| Formula | Case | Functional | Remark | Result |
|---|---|---|---|---|
| α-quartz silicon dioxide | O_i-O_i complex, charge -1, spin 1/2, about C1 symmetry, nucleus: O with 1 O at 1.31 Å and 1 Si at 2.03 Å, part of the defect and with the most spin | HSE | the sign means little, as η is near 1 | quadrupolar coupling constant χ of oxygen-17 13.7 MHz; EFG asymmetry parameter η 0.93 |
| monoclinic hafnium dioxide | V_O-V_Hf complex, charge -3, spin 1/2, on the O site with 3 Hf at a mean 2.08 Å, about C1 symmetry, nucleus: O with 4 Hf at 2.15 to 2.23 Å, 2.23 Å from the atom with the most spin | r2SCAN on HSE06 geometries | the sign means little, as η is near 1 | quadrupolar coupling constant χ of oxygen-17 -0.61 MHz |